Simulation summary

compound & symmetry & theory & mean atomic volume [A^3/atom] \\
\hline
CaCd₄Sb₄Ti & P2/m & PET-OMat-S (machine-learned potential) & 28 \\